Calculations on the surface reaction CH3CH2CH2_ads → CH3CH2CH_ads + H_ads on single-crystal Mo(110) with harmonic transition-state theory on r2SCAN+rVV10//rev-vdW-DF2 (remark: the same calculation in rev-vdW-DF2 missed its lab check on barriers) yield a log10(k1/s⁻¹), forward step, T = 200 °C of 7.7, a log10(k1/s⁻¹), forward step, T = 300 °C of 8.7, a log10(k1/s⁻¹), forward step, T = 400 °C of 9.3 and a log10 of the backward rate constant in site⁻¹ s⁻¹ at 300 °C and unit coverages of 3.9.
Calculations on the breakup of a C6 chain into 2 CCC units (all species adsorbed) on the (10-15) face of ruthenium (chain-C6: a chain of bare carbon atoms) with harmonic transition-state theory on RPBE//rev-vdW-DF2 yield a log10(k1/s⁻¹), forward step, T = 200 °C of 2.7, a log10(k1/s⁻¹), forward step, T = 300 °C of 4.5, a log10(k1/s⁻¹), forward step, T = 400 °C of 5.8 and a log10 of the backward rate constant in site⁻¹ s⁻¹ at 300 °C and unit coverages of 3.0.